Relaxed structures from a DFT study of an O vacancy holding one H in amorphous In-Sn-Zn oxide (In:Sn:Zn = 4:1:1)

They can include metastable forms and reference structures, such as a clean host or a free molecule. Learned potentials proposed many of the starting structures, and made any amorphous part.

A periodic cell (HIn40O89Sn10Zn10, charge +1), relaxed in r2SCAN:
150
Lattice="12.4676 0 0 0 12.4676 0 0 0 12.4676" pbc="T T T"
In 6.756 0.005 0.165
O 4.545 0.022 0.612
Sn 4.193 2.061 0.73
O 1.157 7.322 0.75
O 2.089 1.806 0.96
O 12.43 12.132 0.991
In 10.563 3.544 1.055
O 3.729 4.155 1.086
O 6.87 10.629 1.12
O 9.694 9.198 1.199
O 2.695 10.585 1.203
Sn 10.798 10.866 1.215
O 6.781 4.489 1.432
In 1.027 9.435 1.495
O 12.239 4.864 1.577
O 8.985 6.719 1.609
In 6.288 8.616 1.622
In 1.679 3.872 1.806
O 7.65 0.742 1.948
O 11.181 1.889 2.085
In 4.895 5.287 2.411
Zn 1.906 6.779 2.443
In 0.706 0.875 2.489
Zn 9.506 1.124 2.468
O 3.792 7.001 2.452
O 4.744 2.164 2.621
In 4.015 11.419 2.64
Sn 8.036 5.393 2.796
O 11.995 10.18 2.784
O 9.733 4.3 2.908
Sn 9.654 8.175 2.946
O 5.005 9.549 2.911
O 9.754 11.64 2.877
O 6.427 6.647 3.005
O 11.5 7.356 2.952
In 7.606 11.155 2.994
O 7.768 8.998 3.257
O 1.391 2.652 3.425
O 1.66 8.528 3.355
In 6.575 1.78 3.476
O 2.63 0.266 3.577
In 11.663 5.39 3.622
O 1.413 5.37 3.685
O 5.769 12.124 3.759
In 3.668 8.417 4.095
O 7.304 3.945 4.184
O 4.137 4.383 4.193
O 8.587 1.591 4.267
In 3.366 2.171 4.27
O 8.947 6.674 4.263
In 11.207 11.272 4.493
O 0.112 0.426 4.598
In 12.43 8.438 4.554
O 10.263 9.207 4.693
O 3.411 10.477 4.785
In 7.059 7.65 4.855
O 11.478 3.773 4.952
In 9.323 3.489 5.079
Zn 0.371 2.356 5.274
O 7.607 11.027 5.273
O 5.326 2.038 5.359
Sn 2.585 5.155 5.384
In 5.441 10.669 5.377
In 1.869 11.708 5.478
O 11.853 6.624 5.601
O 3.109 7.047 5.589
O 5.35 8.59 5.615
In 5.796 4.12 5.738
O 0.306 10.199 5.674
O 2.217 3.148 5.841
In 8.223 0.454 5.962
O 6.452 6.067 6.098
O 10.082 11.904 6.229
In 9.953 7.145 6.29
O 9.569 5.045 6.545
In 9.034 10.025 6.504
O 8.142 8.127 6.63
O 2.846 0.629 6.749
O 9.239 2.139 6.847
In 11.705 4.711 6.918
O 4.135 4.839 6.887
In 4.905 0.92 7.143
In 4.75 7.054 7.067
O 1.35 5.231 7.157
O 12.042 2.604 7.299
O 5.14 11.284 7.321
O 10.549 8.938 7.51
O 7.001 0.748 7.636
In 10.924 0.864 7.648
O 6.912 3.855 7.695
Zn 7.706 5.737 7.696
O 0.165 12.22 7.695
In 12.411 10.076 7.846
In 2.707 3.467 7.949
O 2.105 10.577 8.039
O 3.319 7.827 8.404
Sn 8.035 2.333 8.504
O 4.522 2.416 8.522
O 8.222 10.377 8.496
In 2.012 0.165 8.684
Zn 5.272 4.605 8.824
O 6.015 6.453 8.762
O 9.156 6.535 8.792
In 1.629 6.604 8.755
Zn 8.967 8.469 8.839
O 0.362 8.322 8.937
O 11.712 4.896 9.048
Sn 3.502 9.705 9.119
In 6.289 11.132 9.076
O 1.595 2.256 9.225
O 9.524 0.796 9.281
Zn 12.206 3.002 9.265
O 3.225 4.958 9.371
O 5.434 9.241 9.529
O 9.256 3.462 9.653
O 11.385 10.793 9.75
O 4.094 11.658 9.811
H 6.965 2.023 9.926
Sn 10.01 5.283 10.153
In 9.239 11.209 10.227
Zn 5.272 2.302 10.32
In 5.7 7.413 10.569
In 11.637 8.767 10.582
O 9.43 9.02 10.668
O 7.275 11.912 10.723
O 11.877 1.721 10.826
O 5.735 4.32 10.819
O 1.292 6.558 10.774
Zn 9.923 1.981 10.909
O 1.658 12.466 10.866
O 2.747 9.47 10.968
O 3.601 2.505 11.316
In 12.122 12.034 11.321
In 1.49 2.136 11.382
In 3.506 4.791 11.416
O 8.416 5.543 11.44
O 10.945 6.908 11.392
O 11.14 4.362 11.659
O 4.151 6.742 11.752
Zn 2.516 7.752 11.763
In 3.215 11.36 11.796
Sn 7.297 3.913 12.045
O 1.475 4.222 12.101
O 10.055 11.921 12.084
Sn 0.081 5.788 12.157
In 8.934 7.635 12.202
O 6.837 7.9 12.242
O 6.1 2.097 12.27
O 12.177 9.84 12.321
O 8.903 2.732 12.426

A periodic cell (HIn40O89Sn10Zn10, charge +1), relaxed in HSE06:
150
Lattice="12.4676 0 0 0 12.4676 0 0 0 12.4676" pbc="T T T"
In 6.749 0 0.172
O 4.543 0.017 0.61
Sn 4.2 2.051 0.729
O 1.149 7.313 0.75
O 2.095 1.8 0.945
O 12.404 12.156 0.989
In 10.565 3.556 1.057
O 3.728 4.14 1.091
O 6.894 10.64 1.134
O 9.708 9.2 1.213
O 2.654 10.629 1.215
Sn 10.805 10.864 1.217
O 6.785 4.501 1.43
In 1.028 9.429 1.503
O 12.26 4.864 1.573
O 8.954 6.747 1.615
In 6.324 8.638 1.611
In 1.68 3.852 1.782
O 7.64 0.737 1.958
O 11.173 1.91 2.086
In 4.889 5.284 2.413
In 0.704 0.877 2.478
Zn 9.503 1.126 2.482
Zn 1.876 6.771 2.462
O 3.76 6.961 2.474
O 4.749 2.152 2.615
In 4.013 11.406 2.641
Sn 8.03 5.404 2.795
O 4.956 9.517 2.829
O 12.003 10.193 2.781
O 9.732 4.331 2.893
Sn 9.647 8.18 2.947
O 9.763 11.642 2.877
O 6.419 6.642 3.005
O 11.484 7.351 2.97
In 7.619 11.159 3.002
O 7.762 9.005 3.26
O 1.403 2.646 3.405
O 1.651 8.529 3.362
In 6.559 1.753 3.484
O 2.644 0.273 3.575
In 11.672 5.39 3.62
O 1.404 5.357 3.709
O 5.768 12.091 3.761
In 3.674 8.408 4.074
O 7.318 3.971 4.197
O 4.139 4.378 4.193
O 8.561 1.611 4.272
In 3.369 2.186 4.254
O 8.933 6.689 4.253
In 11.213 11.268 4.494
O 0.12 0.416 4.575
In 12.423 8.447 4.553
O 10.268 9.213 4.681
In 7.05 7.646 4.85
O 3.431 10.473 4.769
O 11.467 3.785 4.95
In 9.316 3.511 5.081
O 5.312 2.047 5.348
Zn 0.371 2.367 5.259
O 7.613 11.042 5.28
Sn 2.591 5.152 5.385
In 5.445 10.673 5.399
In 1.883 11.707 5.428
O 11.852 6.644 5.604
O 3.134 7.034 5.571
O 5.351 8.6 5.595
In 5.797 4.132 5.733
O 0.32 10.204 5.677
O 2.224 3.148 5.838
In 8.235 0.467 5.958
O 6.429 6.083 6.103
O 10.079 11.909 6.217
In 9.953 7.161 6.253
O 9.587 5.071 6.529
In 9.02 10.037 6.516
O 8.155 8.134 6.602
O 2.846 0.577 6.752
O 9.251 2.159 6.837
In 11.701 4.715 6.917
O 4.132 4.835 6.878
In 4.908 0.929 7.137
In 4.734 7.063 7.064
O 1.349 5.238 7.159
O 12.034 2.605 7.294
O 5.191 11.317 7.329
O 10.546 8.955 7.493
O 7.009 0.815 7.588
In 10.91 0.873 7.64
O 6.916 3.873 7.687
Zn 7.692 5.766 7.702
O 0.124 12.208 7.715
In 2.719 3.473 7.947
In 12.406 10.072 7.86
O 2.084 10.572 8.12
O 3.285 7.837 8.383
O 4.517 2.405 8.515
Sn 8.039 2.355 8.484
O 8.216 10.373 8.511
In 1.964 0.164 8.66
Zn 5.274 4.612 8.823
O 5.991 6.464 8.764
O 9.14 6.531 8.82
In 1.611 6.613 8.754
Zn 9.014 8.47 8.843
O 11.696 4.896 9.041
O 0.338 8.322 8.961
In 6.268 11.081 9.117
O 1.605 2.253 9.211
Sn 3.475 9.682 9.172
O 9.525 0.8 9.269
Zn 12.216 3.007 9.256
O 3.238 4.94 9.373
O 5.409 9.199 9.519
O 9.262 3.47 9.636
O 11.384 10.79 9.776
H 7.006 2.019 9.923
O 4.127 11.592 9.859
Sn 10.01 5.282 10.157
In 9.239 11.211 10.23
Zn 5.283 2.305 10.315
In 5.704 7.401 10.578
In 11.637 8.78 10.613
O 9.443 9.015 10.681
O 7.272 11.886 10.737
O 11.892 1.725 10.824
O 5.76 4.301 10.821
O 1.306 6.529 10.771
Zn 9.928 1.997 10.888
O 1.658 12.46 10.853
O 2.759 9.444 11.018
O 3.61 2.501 11.323
In 12.117 12.046 11.326
In 1.506 2.125 11.367
In 3.511 4.768 11.411
O 10.96 6.905 11.396
O 8.43 5.531 11.455
O 11.142 4.373 11.667
O 4.166 6.705 11.743
Zn 2.53 7.711 11.784
In 3.201 11.357 11.807
Sn 7.301 3.91 12.056
O 1.479 4.209 12.093
O 10.063 11.899 12.083
Sn 0.089 5.78 12.15
In 8.942 7.628 12.201
O 6.848 7.913 12.231
O 6.104 2.09 12.281
O 12.184 9.843 12.342
O 8.911 2.751 12.418

A periodic cell (In40O90Sn10Zn10), relaxed in r2SCAN:
150
Lattice="12.4676 0 0 0 12.4676 0 0 0 12.4676" pbc="T T T"
In 6.719 12.453 0.159
O 4.496 12.449 0.637
Sn 4.139 2.025 0.758
O 1.157 7.276 0.832
O 2.031 1.808 0.946
In 10.573 3.492 1.031
O 12.441 12.076 0.998
O 3.707 4.111 1.113
O 6.819 10.596 1.112
O 9.66 9.178 1.185
O 2.699 10.52 1.215
Sn 10.795 10.823 1.202
O 6.799 4.451 1.331
In 1.02 9.394 1.517
O 12.216 4.819 1.595
O 9 6.677 1.557
In 6.259 8.575 1.602
In 1.666 3.858 1.825
O 7.641 0.688 1.944
O 11.179 1.846 2.099
In 4.917 5.231 2.394
In 0.683 0.851 2.495
Zn 9.494 1.087 2.46
Zn 1.952 6.744 2.489
O 3.829 6.963 2.479
In 4.003 11.38 2.65
O 4.706 2.108 2.652
Sn 8.031 5.338 2.709
O 11.981 10.139 2.793
O 9.73 4.26 2.888
O 11.487 7.335 2.921
Sn 9.63 8.136 2.917
O 4.997 9.512 2.918
O 9.745 11.601 2.863
O 6.439 6.61 2.953
In 7.583 11.121 2.982
O 7.746 8.968 3.239
O 1.399 2.615 3.437
O 1.674 8.502 3.38
In 6.563 1.751 3.459
O 2.605 0.22 3.586
In 11.653 5.376 3.616
O 1.415 5.326 3.687
O 5.75 12.092 3.758
O 7.283 3.917 4.134
In 3.68 8.394 4.124
O 4.151 4.352 4.204
O 8.926 6.633 4.214
O 8.564 1.558 4.258
In 3.366 2.114 4.305
In 12.412 8.426 4.527
In 11.181 11.246 4.492
O 0.09 0.406 4.606
O 10.235 9.165 4.674
In 7.027 7.608 4.82
O 3.406 10.455 4.82
O 11.481 3.751 4.93
In 9.322 3.473 5.031
Zn 0.379 2.348 5.274
O 7.596 11.031 5.266
O 5.347 2.01 5.375
Sn 2.591 5.107 5.388
In 5.43 10.661 5.406
In 1.856 11.695 5.503
O 11.847 6.614 5.561
O 3.142 6.992 5.579
O 5.351 8.576 5.646
In 5.798 4.097 5.725
O 0.292 10.178 5.655
O 2.241 3.093 5.857
In 8.213 0.453 5.988
O 6.416 6.046 6.071
In 9.951 7.146 6.229
O 10.066 11.865 6.232
O 9.582 5.038 6.494
In 8.974 9.999 6.501
O 8.121 8.076 6.59
O 2.912 0.584 6.777
O 9.328 2.115 6.781
In 11.702 4.7 6.898
O 4.144 4.788 6.946
O 1.337 5.209 7.072
In 4.71 6.996 7.103
In 4.968 0.951 7.203
O 12.068 2.607 7.295
O 5.254 11.331 7.34
O 10.516 8.941 7.464
In 10.967 0.846 7.604
O 7.036 3.855 7.627
Zn 7.725 5.781 7.635
O 0.205 12.195 7.614
O 7.063 0.865 7.685
In 12.391 10.062 7.819
In 2.676 3.482 7.988
O 2.11 10.545 8.062
O 3.233 7.74 8.42
Sn 8.208 2.39 8.489
O 8.197 10.317 8.508
O 4.551 2.483 8.559
In 2.011 0.137 8.682
O 6.001 6.358 8.74
Zn 5.475 4.432 8.83
In 1.48 6.51 8.797
O 9.197 6.511 8.754
O 0.292 8.276 8.807
Zn 9.05 8.443 8.845
O 11.864 5.035 9.027
O 1.55 2.212 9.202
Sn 3.442 9.594 9.162
In 6.251 10.992 9.158
O 9.58 0.731 9.25
Zn 12.092 3.022 9.277
O 9.758 3.375 9.421
O 2.865 4.963 9.458
O 5.376 9.1 9.556
O 11.441 10.746 9.746
O 4.128 11.55 9.851
Sn 10.079 5.269 10.121
O 7.226 2.488 10.204
In 9.262 11.172 10.206
Zn 5.287 2.215 10.359
In 5.683 7.223 10.59
In 11.745 8.672 10.585
O 9.481 9.007 10.661
O 7.278 11.831 10.746
O 1.015 6.843 10.817
O 11.885 1.686 10.863
Zn 9.906 1.888 10.918
O 5.598 4.495 10.876
O 1.678 12.453 10.861
O 2.618 9.463 10.981
In 1.473 2.157 11.349
O 3.59 2.463 11.316
O 8.405 5.415 11.304
In 12.145 12.002 11.321
In 3.516 4.761 11.421
O 10.867 6.874 11.424
O 11.193 4.341 11.642
O 4.063 6.749 11.774
Zn 2.46 7.745 11.802
In 3.194 11.322 11.809
Sn 7.278 3.767 11.892
O 1.483 4.281 12.11
O 10.075 11.889 12.065
Sn 0.053 5.796 12.212
In 8.92 7.601 12.157
O 6.825 7.83 12.226
O 12.175 9.78 12.336
O 6.024 2.064 12.4
O 8.956 2.683 12.427

A periodic cell (HIn40O89Sn10Zn10, charge -1), relaxed in r2SCAN:
150
Lattice="12.4676 0 0 0 12.4676 0 0 0 12.4676" pbc="T T T"
O 4.338 0.012 0.849
Sn 4.027 2.024 0.79
O 1.263 7.283 0.847
Sn 7.35 2.806 0.902
O 1.939 1.867 0.956
O 0.049 12.116 0.986
In 10.609 3.553 1.053
O 3.665 4.128 1.135
O 6.483 10.48 1.13
O 9.668 9.266 1.194
O 2.797 10.378 1.218
Sn 10.86 10.865 1.189
O 6.704 4.766 1.328
In 1.056 9.361 1.529
O 12.214 4.897 1.602
O 9.019 6.746 1.599
In 5.998 8.448 1.696
O 7.599 0.534 1.751
In 1.642 3.933 1.826
O 11.146 1.865 2.099
Zn 9.464 1.034 2.413
In 4.876 5.309 2.386
O 3.936 7.159 2.411
In 0.651 0.913 2.498
Zn 2.054 6.802 2.519
O 4.691 2.194 2.643
In 3.973 11.36 2.714
Sn 8.021 5.466 2.789
O 12.047 10.205 2.782
O 9.744 11.602 2.828
O 9.725 4.343 2.879
O 11.494 7.421 2.914
Sn 9.619 8.208 2.935
In 7.499 11.067 2.888
O 6.395 6.666 3.119
O 7.733 8.992 3.235
O 5.058 9.574 3.182
O 1.389 2.677 3.436
O 1.691 8.515 3.449
In 6.521 1.681 3.477
O 2.583 0.265 3.579
In 11.635 5.459 3.619
O 1.442 5.402 3.691
O 5.746 12.14 3.783
O 8.546 1.557 4.187
O 7.335 4.017 4.199
O 4.145 4.437 4.208
In 3.349 2.18 4.281
O 8.943 6.721 4.267
In 3.664 8.459 4.269
In 12.39 8.468 4.549
In 11.177 11.289 4.46
O 0.059 0.47 4.595
O 10.252 9.267 4.65
O 11.481 3.787 4.896
In 7.015 7.706 4.897
O 3.375 10.526 4.911
In 9.312 3.484 5.006
Zn 0.378 2.413 5.248
O 5.318 2.084 5.346
O 7.579 11.033 5.253
Sn 2.593 5.155 5.416
In 5.431 10.695 5.471
In 1.812 11.787 5.469
O 11.809 6.659 5.563
O 3.229 6.992 5.637
In 5.812 4.176 5.705
O 0.31 10.222 5.653
O 2.241 3.136 5.847
O 5.341 8.626 5.802
In 8.204 0.464 5.931
O 6.447 6.1 6.145
O 10.068 11.92 6.186
In 9.925 7.131 6.339
O 9.581 5.012 6.475
In 9.012 10.044 6.471
O 8.134 8.156 6.617
O 2.842 0.659 6.766
O 9.274 2.137 6.777
In 11.669 4.716 6.875
O 4.165 4.772 6.997
O 1.288 5.229 7.035
In 4.937 1.011 7.135
O 12.055 2.644 7.297
In 4.816 7.013 7.258
O 10.551 8.993 7.447
O 5.141 11.441 7.38
In 10.936 0.901 7.543
O 0.167 12.215 7.535
O 7.045 0.822 7.613
O 7.014 3.826 7.618
Zn 7.708 5.76 7.719
In 12.389 10.085 7.798
In 2.685 3.474 7.969
O 2.144 10.63 8.227
O 3.141 7.596 8.381
Sn 8.127 2.353 8.516
O 8.255 10.382 8.465
In 1.885 0.227 8.625
O 4.519 2.413 8.598
O 9.321 6.58 8.583
Zn 5.468 4.326 8.823
In 1.37 6.452 8.815
O 0.35 8.323 8.801
Zn 9 8.491 8.837
O 6.089 6.311 8.853
O 11.819 5.063 9.033
Sn 3.395 9.396 9.089
In 6.305 11.105 9.124
O 9.614 0.783 9.22
O 1.526 2.238 9.191
O 5.322 9.285 9.199
Zn 12.129 3.095 9.267
O 9.575 3.474 9.481
O 2.634 4.88 9.481
O 11.537 10.789 9.729
H 7.074 2.157 9.931
Sn 10.013 5.376 10.136
In 9.38 11.184 10.165
Zn 5.088 1.751 10.362
O 4.812 12.154 10.542
In 11.796 8.707 10.584
O 9.548 9.053 10.627
O 7.481 11.803 10.714
O 11.912 1.718 10.817
Zn 9.961 1.937 10.842
O 5.519 4.337 10.753
O 1.094 6.936 10.845
O 1.765 12.455 10.819
In 6.205 6.341 11.009
O 2.807 9.472 10.987
O 8.364 5.955 11.122
In 12.232 12.015 11.324
In 1.44 2.205 11.351
O 3.523 2.458 11.357
In 3.514 4.71 11.355
O 10.941 6.96 11.459
O 11.13 4.431 11.653
O 4.204 6.611 11.829
Zn 2.667 7.697 11.81
In 3.257 11.334 11.842
O 10.193 11.908 12.035
O 1.442 4.312 12.105
Sn 0.074 5.87 12.204
In 8.91 7.752 12.204
O 5.939 1.86 12.268
O 12.242 9.805 12.339
O 9.071 2.649 12.375
O 6.789 7.836 12.371
In 6.411 12.149 12.418

A periodic cell (HIn40O89Sn10Zn10, charge -1), relaxed in HSE06:
150
Lattice="12.4676 0 0 0 12.4676 0 0 0 12.4676" pbc="T T T"
In 6.567 12.175 0.083
O 4.435 12.412 0.745
Sn 4.062 1.976 0.757
O 1.225 7.303 0.846
O 1.984 1.804 0.939
Sn 7.32 2.863 0.919
O 12.418 12.183 0.976
In 10.613 3.584 1.077
O 3.685 4.068 1.135
O 6.731 10.464 1.149
O 9.702 9.252 1.235
O 2.691 10.505 1.192
Sn 10.851 10.871 1.208
O 6.707 4.823 1.327
In 1.045 9.366 1.535
O 12.25 4.902 1.604
O 8.985 6.787 1.622
In 6.17 8.485 1.698
O 7.655 0.519 1.81
In 1.659 3.888 1.791
O 11.166 1.92 2.133
In 4.865 5.316 2.364
In 0.662 0.899 2.491
Zn 9.501 1.069 2.463
Zn 1.948 6.78 2.546
O 3.826 7.054 2.469
O 4.676 2.086 2.618
In 3.961 11.354 2.676
Sn 8.014 5.49 2.806
O 12.059 10.231 2.78
O 9.726 4.385 2.877
O 9.785 11.626 2.867
O 11.494 7.403 2.96
Sn 9.639 8.205 2.968
O 4.983 9.529 3.006
In 7.595 11.079 2.952
O 6.386 6.699 3.109
O 7.759 8.999 3.288
O 1.404 2.662 3.403
In 6.518 1.643 3.452
O 1.669 8.523 3.453
O 2.601 0.262 3.571
In 11.654 5.444 3.64
O 1.415 5.368 3.739
O 5.761 12.084 3.744
O 8.52 1.595 4.215
O 7.364 4.089 4.234
O 4.152 4.41 4.19
In 3.68 8.417 4.201
In 3.355 2.196 4.251
O 8.94 6.731 4.281
In 11.212 11.286 4.486
O 0.097 0.452 4.59
In 12.398 8.47 4.581
O 10.28 9.279 4.661
O 3.405 10.501 4.838
O 11.474 3.777 4.902
In 7.032 7.685 4.912
In 9.306 3.514 5.028
Zn 0.387 2.406 5.232
O 5.322 2.087 5.309
O 7.614 11.063 5.254
Sn 2.612 5.15 5.418
In 5.446 10.685 5.421
In 1.861 11.759 5.435
O 11.808 6.678 5.594
O 3.249 6.986 5.618
In 5.812 4.188 5.7
O 5.349 8.631 5.718
O 0.333 10.229 5.683
O 2.247 3.124 5.833
In 8.231 0.487 5.947
O 6.422 6.12 6.168
O 10.083 11.934 6.2
In 9.933 7.134 6.371
O 9.621 5.026 6.48
In 9.022 10.062 6.488
O 8.157 8.176 6.613
O 2.845 0.605 6.768
O 9.297 2.155 6.796
In 11.683 4.702 6.876
O 4.153 4.767 6.963
O 1.291 5.22 7.035
In 4.94 1.023 7.099
O 12.052 2.64 7.316
In 4.796 7.034 7.253
O 5.213 11.476 7.281
O 10.553 9.013 7.467
O 7.046 0.892 7.573
In 10.932 0.903 7.594
O 7.017 3.857 7.61
O 0.143 12.214 7.632
Zn 7.671 5.793 7.756
In 12.385 10.094 7.841
In 2.693 3.461 7.954
O 2.123 10.601 8.247
O 3.095 7.574 8.354
Sn 8.121 2.385 8.504
O 8.218 10.403 8.474
In 1.919 0.195 8.64
O 4.531 2.424 8.557
O 9.313 6.594 8.589
Zn 5.468 4.316 8.838
In 1.356 6.428 8.831
Zn 8.988 8.513 8.844
O 6.048 6.318 8.87
O 0.352 8.349 8.896
O 11.819 5.065 9.037
O 5.256 9.25 9.04
Sn 3.335 9.348 9.102
In 6.215 11.067 9.088
O 1.563 2.211 9.192
O 9.587 0.81 9.253
Zn 12.186 3.101 9.264
O 9.541 3.52 9.489
O 2.652 4.849 9.466
O 11.456 10.808 9.757
H 7.096 2.184 9.921
Sn 10.024 5.4 10.134
In 9.287 11.214 10.187
O 4.555 12.125 10.225
Zn 5.014 1.626 10.306
In 11.725 8.771 10.611
O 9.5 9.069 10.647
O 7.334 11.771 10.713
O 11.905 1.753 10.824
Zn 9.948 2.041 10.843
O 5.528 4.342 10.768
O 1.689 12.433 10.831
O 1.174 6.832 10.859
In 6.206 6.321 11.029
O 2.881 9.432 11.018
O 8.383 5.979 11.12
In 1.455 2.161 11.35
O 3.537 2.425 11.347
In 3.517 4.681 11.341
In 12.146 12.053 11.323
O 10.972 6.977 11.441
O 11.113 4.466 11.676
Zn 2.685 7.657 11.848
In 3.234 11.342 11.787
O 4.215 6.558 11.865
O 1.441 4.263 12.107
O 10.118 11.877 12.056
O 5.972 1.831 12.249
Sn 0.089 5.86 12.199
In 8.919 7.751 12.212
O 6.803 7.846 12.341
O 9.06 2.69 12.426
O 12.224 9.835 12.355

A periodic cell (HIn40O89Sn10Zn10, charge +1), relaxed in r2SCAN:
150
Lattice="12.4676 0 0 0 12.4676 0 0 0 12.4676" pbc="T T T"
In 6.718 0.059 0.288
O 4.537 0.043 0.635
Sn 4.168 2.078 0.733
O 1.187 7.318 0.77
O 2.064 1.85 0.945
In 10.567 3.521 1.025
O 0.002 12.087 1.016
O 3.743 4.158 1.1
O 6.927 10.655 1.099
O 9.69 9.187 1.194
O 2.717 10.577 1.158
Sn 10.81 10.841 1.223
O 6.787 4.454 1.411
In 1.044 9.447 1.508
O 12.237 4.849 1.579
O 8.974 6.707 1.59
In 6.321 8.62 1.592
In 1.68 3.896 1.813
O 7.659 0.791 2.01
O 11.18 1.871 2.073
In 4.911 5.265 2.438
In 0.689 0.898 2.484
Zn 1.899 6.768 2.459
O 3.787 6.962 2.462
Zn 9.52 1.141 2.566
O 4.745 2.165 2.623
In 3.993 11.41 2.626
Sn 8.044 5.364 2.778
O 5 9.538 2.844
O 11.985 10.161 2.808
O 9.726 4.265 2.882
O 11.493 7.337 2.939
Sn 9.65 8.158 2.931
O 9.748 11.636 2.879
O 6.442 6.634 2.974
In 7.61 11.157 3.023
O 7.764 9.003 3.244
O 1.383 2.663 3.428
O 1.664 8.529 3.351
In 6.563 1.794 3.531
O 2.618 0.277 3.552
In 11.634 5.367 3.618
O 1.392 5.365 3.693
O 5.754 12.112 3.739
In 3.681 8.404 4.059
O 7.284 3.935 4.192
O 4.13 4.366 4.213
O 8.941 6.66 4.245
In 3.35 2.173 4.281
O 8.577 1.577 4.354
In 12.42 8.44 4.532
In 11.175 11.28 4.513
O 0.09 0.431 4.583
O 10.24 9.192 4.69
O 3.388 10.474 4.723
In 7.051 7.642 4.828
O 11.437 3.766 4.966
In 9.281 3.474 5.165
Zn 0.345 2.359 5.292
O 7.551 11.033 5.306
O 5.314 2.009 5.402
Sn 2.566 5.162 5.386
In 5.398 10.675 5.363
In 1.845 11.709 5.416
O 11.843 6.625 5.583
O 3.106 7.051 5.565
O 5.342 8.599 5.566
O 0.295 10.204 5.657
O 2.198 3.152 5.85
In 5.768 4.122 5.757
In 8.115 0.464 6.067
O 6.412 6.084 6.069
O 10.008 11.927 6.222
In 9.95 7.167 6.258
In 8.998 10.028 6.5
O 9.556 5.067 6.552
O 8.122 8.118 6.615
O 2.775 0.631 6.717
In 11.703 4.743 6.926
O 4.113 4.858 6.913
O 9.057 2.133 6.979
In 4.734 7.09 7.044
O 1.352 5.251 7.14
In 4.812 0.873 7.189
O 11.962 2.618 7.302
O 4.98 11.177 7.323
O 10.519 8.969 7.489
O 0.042 12.24 7.647
In 10.806 0.908 7.665
O 6.861 3.933 7.683
Zn 7.686 5.797 7.677
O 6.873 0.612 7.775
In 12.403 10.09 7.822
In 2.671 3.524 7.964
O 2.07 10.665 8.101
O 3.323 7.903 8.37
O 4.479 2.429 8.524
O 8.242 10.372 8.539
In 1.829 0.249 8.625
Sn 7.875 2.437 8.691
O 5.996 6.49 8.748
Zn 5.24 4.66 8.811
O 9.157 6.519 8.798
In 1.639 6.633 8.754
O 0.323 8.281 8.772
Zn 9.031 8.442 8.842
O 11.803 4.995 9.046
In 6.319 11.143 8.981
Sn 3.568 9.797 9.05
O 1.523 2.317 9.204
Zn 12.088 3.036 9.283
O 9.583 0.634 9.388
O 3.152 5.028 9.405
O 9.576 3.39 9.512
O 5.493 9.264 9.494
O 11.547 10.711 9.79
O 4.282 11.672 9.863
Sn 10.059 5.266 10.134
In 9.427 11.098 10.202
Zn 5.269 2.316 10.29
H 7.563 0.461 10.363
In 5.697 7.461 10.547
In 11.82 8.66 10.581
O 9.518 8.995 10.653
O 7.327 12.06 10.745
O 1.716 0.037 10.83
O 5.708 4.338 10.812
O 1.117 6.813 10.766
O 11.911 1.698 10.877
Zn 9.95 1.914 10.901
O 2.785 9.503 10.899
O 3.598 2.536 11.314
In 1.488 2.193 11.357
In 3.566 4.815 11.439
O 8.432 5.485 11.392
O 10.921 6.888 11.417
In 12.201 12.011 11.355
O 11.195 4.351 11.651
O 4.144 6.791 11.732
Zn 2.519 7.808 11.753
In 3.259 11.37 11.754
Sn 7.3 3.893 12.016
O 1.522 4.317 12.08
O 10.103 11.872 12.077
O 6.096 2.071 12.189
Sn 0.09 5.813 12.179
In 8.969 7.621 12.18
O 6.873 7.918 12.208
O 12.206 9.795 12.339
O 8.912 2.707 12.377
